Computed values

Task: estimate the HSE result for Ba on Hf's site next to S on O's site in monoclinic HfO2 (P21/c) (charge +1, spin 1/2, on the O site with 3 Hf at a mean 2.08 Å, about C1 symmetry, nucleus: Hf with 6 O at 2.02 to 2.22 Å and 1 S at 2.48 Å, 2.48 Å from the atom with the most spin) (remark: this charge is never the stable one; the isotropic part lacks core polarization).
Answer: isotropic component of the ¹⁷⁷Hf hyperfine tensor -13.0 MHz and ¹⁷⁷Hf dipolar HFC A$_{dip}$ (A∥ = A$_{iso}$ + 2A_dip) -0.95 MHz